First-principles data

DD-PBE0 on HSE06 geometries run on monoclinic hafnium oxide, point defect Ni(Hf), charge +2, spin 1, about C1 symmetry, nucleus: Hf with 7 O at 2.01 to 2.28 Å, 4.04 Å from the atom with the most spin (remark: hardly checked against measurements for such a metal; a lower, rearranged state exists; the isotropic part lacks core polarization) finished: isotropic ¹⁷⁷Hf hyperfine coupling a = -10.0 MHz, axial ¹⁷⁷Hf hyperfine coupling b (A∥ = a + 2b) = 0.31 MHz
DD-PBE0 on HSE06 geometries run on HfZrO4 in Pc, vacancy of Hf, polar orthorhombic phase, Hf and Zr in alternate (001) planes, charge -3, spin 1/2, about C1 symmetry, nucleus: Hf with 7 O at 2.04 to 2.26 Å, 3.21 Å from the atom with the most spin (remark: this charge is never the stable one; the isotropic part lacks core polarization) finished: isotropic ¹⁷⁷Hf hyperfine coupling a = -2.86 MHz, axial ¹⁷⁷Hf hyperfine coupling b (A∥ = a + 2b) = -0.13 MHz
DD-PBE0 on HSE06 geometries run on HfSiO4 in I41/amd, Al on Si's site, charge 0, spin 1/2, about Cs symmetry, nucleus: Hf with 8 O at 2.05 to 2.29 Å, 2.2 Å from the atom with the most spin (remark: a lower, rearranged state exists; the isotropic part lacks core polarization) finished: isotropic ¹⁷⁷Hf hyperfine coupling a = -14.5 MHz, axial ¹⁷⁷Hf hyperfine coupling b (A∥ = a + 2b) = -0.86 MHz